PBE+D3(BJ) predicts that a two-dimensional crystal of monoclinic CdBiO2Cl (space group P21/m) (2 layers) has a cleavage energy of 0.8 J m-2.